First-principles data

compound; space group; system; functional; remark; classical hole trapping barrier from configuration-coordinate potential energy curves, defect charge +1 before capture [eV]
wurtzite GaN; P63mc; As on Ga's site, net spin 0 μB at charge +2 and 1 μB at charge +1; HISS; "one charge is never the lowest (negative U); such barriers missed their lab check, and real ones can be far lower"; 0.39